Calculated properties

rhombohedral Pb2SeTe (R-3m), +0.5% biaxial strain in the (0001) plane
functional: DFT-PBE
strain energy: 0.281 meV atom⁻¹
⟨σ∥⟩ (tension positive): 0.313 GPa

rhombohedral Sn5Ge6Si3 (R3m), -0.5% biaxial strain in the (0001) plane
functional: PET-OMat-S+D3(BJ) (machine-learned potential)
strain energy: 0.484 meV atom⁻¹
⟨σ∥⟩ (tension positive): -0.596 GPa

SrPbTi2O6 (P4/mmm), -1% biaxial strain in the (001) plane
functional: DFT-PBEsol
strain energy: 3.106 meV atom⁻¹
⟨σ∥⟩ (tension positive): -3.910 GPa

1T-tin diselenide (P-3m1), +3% uniaxial strain along [1-100]
functional: revPBE+D3(BJ)
strain energy: 6.099 meV atom⁻¹
stress along the uniaxial loading direction (positive for tension): 2.598 GPa

orthorhombic TiVO4 (Cmmm), +3% biaxial strain in the (001) plane, other dimensions held
functional: MACE-MPA-0 (machine-learned potential)
strain energy: 19.75 meV atom⁻¹
⟨σ∥⟩ (tension positive): 9.254 GPa

orthorhombic HfWO5 (Pmm2), +1% biaxial strain in the (001) plane
functional: MACE-MPA-0 (machine-learned potential)
strain energy: 3.755 meV atom⁻¹
⟨σ∥⟩ (tension positive): 4.030 GPa

gamma-TaNO, +0.8% biaxial strain in the (001) plane
functional: PET-OMAD-S (machine-learned potential)
strain energy: 2.584 meV atom⁻¹
⟨σ∥⟩ (tension positive): 3.813 GPa

orthorhombic dicobalt phosphide (Pnma), +2.4% biaxial strain in the (100) plane
functional: PET-OMat-S (machine-learned potential)
strain energy: 10.68 meV atom⁻¹
⟨σ∥⟩ (tension positive): 6.568 GPa

trigonal Ti2W2AlC3 (P3m1), +2% uniaxial strain along [0001]
functional: PET-OMAD-S (machine-learned potential)
strain energy: 3.953 meV atom⁻¹
stress along the uniaxial loading direction (positive for tension): 5.458 GPa

SiO2 (Imma), +1.6% biaxial strain in the (100) plane
functional: non-SCC DFTB (tight binding)
strain energy: 5.362 meV atom⁻¹
⟨σ∥⟩ (tension positive): 3.048 GPa

trigonal CdZn2S2Te (P3m1), +1% biaxial strain in the (11-20) plane
functional: PET-OMat-S (machine-learned potential)
strain energy: 1.445 meV atom⁻¹
⟨σ∥⟩ (tension positive): 0.918 GPa

orthorhombic tantala (Cmmm), -0.5% biaxial strain in the (100) plane
functional: PET-MAD-S 1.6+D3(BJ) (machine-learned potential)
strain energy: 1.043 meV atom⁻¹
⟨σ∥⟩ (tension positive): -2.467 GPa

brookite TiO2 (Pbca), -1.2% biaxial strain in the (001) plane
functional: MACE-MPA-0 (machine-learned potential)
strain energy: 2.882 meV atom⁻¹
⟨σ∥⟩ (tension positive): -3.517 GPa

monoclinic TiMo7 (P2/m), +3.6% shear strain between [100] and [010]
functional: PET-OMAD-S (machine-learned potential)
strain energy: 6.086 meV atom⁻¹
shear stress τ: 3.570 GPa

orthorhombic CuIn5S4Se4 (Cmm2), -3% uniaxial strain along [010]
functional: DFT-PBE
strain energy: 3.787 meV atom⁻¹
stress along the uniaxial loading direction (positive for tension): -1.448 GPa

AgBiI4 (Imma), +4.5% shear strain between [100] and [001]
functional: PET-OMAD-S+D3(BJ) (machine-learned potential)
strain energy: 2.002 meV atom⁻¹
shear stress τ: 0.427 GPa

trigonal Cs3BiSbBr9 (P3m1), +2.4% uniaxial strain along [1-100]
functional: PET-OMAD-S (machine-learned potential)
strain energy: 0.838 meV atom⁻¹
stress along the uniaxial loading direction (positive for tension): 0.288 GPa

trigonal SiGe (P3m1), +1% biaxial strain in the (10-10) plane
functional: DFT-PBEsol
strain energy: 2.364 meV atom⁻¹
⟨σ∥⟩ (tension positive): 1.747 GPa

spinel silicon nitride, +1.8% shear strain between [001] and [110]
functional: AM05
strain energy: 2.818 meV atom⁻¹
shear stress τ: 6.031 GPa

trigonal ZnPb2SnO5 (P3m1), +1.6% biaxial strain in the (0001) plane
functional: rev-vdW-DF2
strain energy: 5.052 meV atom⁻¹
⟨σ∥⟩ (tension positive): 3.162 GPa

orthorhombic CoNiSi2 (Pmn21), +1% biaxial strain in the (001) plane
functional: PET-MAD-S 1.6 (machine-learned potential)
strain energy: 2.202 meV atom⁻¹
⟨σ∥⟩ (tension positive): 2.983 GPa

C15 ScAl2 (Fd-3m), +4.5% biaxial strain in the (001) plane
functional: PET-OMat-S (machine-learned potential)
strain energy: 42.22 meV atom⁻¹
⟨σ∥⟩ (tension positive): 7.779 GPa

trigonal GaAlB2N4 (P3m1), -4.5% biaxial strain in the (0001) plane
functional: DFT-PBEsol
strain energy: 67.91 meV atom⁻¹
⟨σ∥⟩ (tension positive): -31.13 GPa

SnGeSe2 (R-3m), +1.5% uniaxial strain along [1-100]
functional: DFT (LDA)
strain energy: 1.288 meV atom⁻¹
stress along the uniaxial loading direction (positive for tension): 1.151 GPa